With PBE+D3(BJ), we obtain for ordered MoS$_{1.5}$Te$_{0.5}$ in Imm2, no. 44 an energy of formation of -0.8 eV per atom. With DFT (PBEsol), we obtain for SnSi7 in R3 a volume of 19 Å³ per atom.